SevenNet-l3i5 (machine-learned potential) gives LuO6TaZr (#102) a volume of 13 Å³/atom.
vdW-DF-C09 gives C4HfV3 (#25) a density of states within about 0.2 eV of the Fermi level of 0.543 states/eV per atom.